Calculated properties

compound & space group & theory & result & experimental value \\
\hline
Nb$_2$TeBr$_3$ & P$\bar{1}$ & r2SCAN+D4 & mass density 5.92 g/cm3; signed distance to the hull of all other phases (positive above) 46 meV/atom; DOS at the Fermi level 0.11 per eV per atom & - \\
AgAl$_5$S$_8$ & F$\bar{4}$3m & r2SCAN+rVV10 & mass density 3.23 g/cm3; signed distance to the hull of all other phases (positive above) 20 meV/atom; E$_{coh}$ per atom 4.46 eV/atom & Ag0.5Al2.5S4 (alloy, spinel, Fd-3m): density = 3.26 g/cm³ (X-ray density) \\
Ca$_7$N$_{10}$ & C2/m & DFT-r2SCAN & mass density 2.72 g/cm3; signed distance to the hull of all other phases (positive above) 25 meV/atom; E$_{coh}$ per atom 4.40 eV/atom & - \\
NaYS$_4$ & P4/nbm & rev-vdW-DF2 & mass density 3.26 g/cm3; signed distance to the hull of all other phases (positive above) 22 meV/atom & - \\
TlGdSe$_2$ & Fd$\bar{3}$m & DFT-r2SCAN & mass density 7.29 g/cm3; signed distance to the hull of all other phases (positive above) 35 meV/atom; E$_{coh}$ per atom 4.34 eV/atom & TlGdSe2 (monoclinic): density = 7.13 g/cm³ (X-ray) \\
Bi$_5$Ir$_2$O$_{12}$ & C2/m & DFT-r2SCAN & mass density 9.79 g/cm3; signed distance to the hull of all other phases (positive above) 47 meV/atom; E$_{coh}$ per atom 4.27 eV/atom; DOS at the Fermi level 0.24 per eV per atom & - \\
MgSc$_4$In$_5$Te$_{10}$ & C2/m & r2SCAN+rVV10 & mass density 5.74 g/cm3; signed distance to the hull of all other phases (positive above) 34 meV/atom; E$_{coh}$ per atom 3.77 eV/atom; DOS at the Fermi level 0.11 per eV per atom & - \\
PtCuBe$_4$ & F$\bar{4}$3m & DFT-r2SCAN & mass density 8.67 g/cm3; signed distance to the hull of all other phases (positive above) 12 meV/atom; E$_{coh}$ per atom 4.54 eV/atom; DOS at the Fermi level 0.22 per eV per atom & - \\
Ga$_2$O$_3$ & P$\bar{3}$m1 & r2SCAN+rVV10 & mass density 5.61 g/cm3; signed distance to the hull of all other phases (positive above) 169 meV/atom; E$_{coh}$ per atom 4.90 eV/atom & Ga2O3 (hexagonal): density = 6440 kg/m³; Ga2O3 (β, monoclinic, C2/m): cohesive energy = 4.9031 eV per atom (0 K) \\
M-YNbO$_4$ & - & DFT-PBEsol & mass density 5.63 g/cm3; signed distance to the hull of all other phases (positive above) -102 meV/atom & density = 5.52 g/cm³ \\
hexagonal SrNiO$_3$ & - & r2SCAN+rVV10 & mass density 5.52 g/cm3; signed distance to the hull of all other phases (positive above) 15 meV/atom; E$_{coh}$ per atom 5.08 eV/atom & - \\
Bi$_9$VO$_{16}$ & P$\bar{4}$ & DFT-r2SCAN & mass density 8.43 g/cm3; E$_{coh}$ per atom 4.17 eV/atom & - \\
MgCd$_2$ZnS$_4$ & I$\bar{4}$2m & DFT-r2SCAN & mass density 3.98 g/cm3; signed distance to the hull of all other phases (positive above) 19 meV/atom; E$_{coh}$ per atom 3.18 eV/atom & - \\
Mo$_2$ReIr$_3$ & Pmma & DFT-r2SCAN & mass density 18.14 g/cm3; signed distance to the hull of all other phases (positive above) 0 meV/atom; E$_{coh}$ per atom 7.00 eV/atom; DOS at the Fermi level 0.52 per eV per atom & - \\
PrSm$_2$TaO$_7$ & Cmcm & PBE0 & mass density 7.87 g/cm3; signed distance to the hull of all other phases (positive above) -2 meV/atom & - \\
CuInSe$_2$ & P$\bar{4}$m2 & r2SCAN+rVV10 & mass density 5.77 g/cm3; signed distance to the hull of all other phases (positive above) -31 meV/atom; E$_{coh}$ per atom 3.58 eV/atom; DOS at the Fermi level 0.00 per eV per atom & CuInSe2 (I-42d): cohesive energy = 3.239 eV per atom (heat of atomization); CuInSe2 (chalcopyrite, I-42d): density = 5.65 g/cm³ \\
Na$_3$MoO$_5$ & P4/nmm & r2SCAN+U & mass density 2.98 g/cm3; signed distance to the hull of all other phases (positive above) 121 meV/atom & - \\
Sc$_2$O$_2$Se & P$\bar{3}$m1 & DFT-r2SCAN & mass density 4.66 g/cm3; signed distance to the hull of all other phases (positive above) 11 meV/atom; E$_{coh}$ per atom 6.47 eV/atom & - \\
PdSn$_4$ & P3$_1$21 & DFT-r2SCAN & mass density 7.90 g/cm3; signed distance to the hull of all other phases (positive above) 72 meV/atom; E$_{coh}$ per atom 3.56 eV/atom; DOS at the Fermi level 0.36 per eV per atom & - \\
Ag4Hg4V3O12(AsO4) & C2 & DFT-r2SCAN & mass density 7.04 g/cm3; signed distance to the hull of all other phases (positive above) 2 meV/atom; E$_{coh}$ per atom 4.01 eV/atom & - \\
InAlO$_3$ & C2/c & DFT-r2SCAN & mass density 5.37 g/cm3; signed distance to the hull of all other phases (positive above) 30 meV/atom; E$_{coh}$ per atom 5.45 eV/atom & - \\
ZnFe$_2$O$_4$ & R$\bar{3}$ & r2SCAN+U & mass density 4.20 g/cm3; signed distance to the hull of all other phases (positive above) 49 meV/atom & ZnFe2O4 (franklinite, Fd-3m): density = 5.21 g/cm³ \\
Sc$_2$BAs$_3$O$_{12}$ & P6$_3$/m & DFT-r2SCAN & mass density 3.52 g/cm3; signed distance to the hull of all other phases (positive above) 12 meV/atom; E$_{coh}$ per atom 5.41 eV/atom & - \\
SnTe & P6$_3$/mmc & r2SCAN+rVV10 & mass density 6.39 g/cm3; signed distance to the hull of all other phases (positive above) 23 meV/atom; E$_{coh}$ per atom 3.25 eV/atom; DOS at the Fermi level 0.01 per eV per atom & SnTe (Fm-3m): density = 6.45 g/cm³ (298 K), cohesive energy = 568 kJ/mol (heats of formation) \\